HCOOH* → CHOH* + O* on Ru(10-15) with 2.4 Me-amd per nm², 1.69 nm² cell, Me-amd: N,N'-dimethylacetamidinate by RPBE//rev-vdW-DF2 (remark: the clean surface was searched harder than the layer; the clean surface's cell may differ in width) => difference in gas-referenced transition-state energy between the covered and clean surfaces (covered − clean) 1.16 eV